DFT results

PBEsol run on CdSbO3 in R3, gallium replacing cadmium (Ga_Cd) (site 1 of 2), on 1 of 8 sublattice sites finished: avg. dopant–NN distance (6 neighbors) = 2.081 Å, volumetric strain based on volume per atom = -1.937 %